First-principles data

BEEF-vdW predicts that the (100) facet of La3Cu (Imm2, #44) (slab thickness = 7.2 Å) has a vacuum work function of 3.1 eV.
DFT-HSE06 gives the (101) facet of Y3Ni2Zn (P4/mmm, #123) (slab thickness = 12.9 Å) (remark: doubtful: it includes the strain energy of another functional's geometry) a γ_surf of 1.4 J m-2.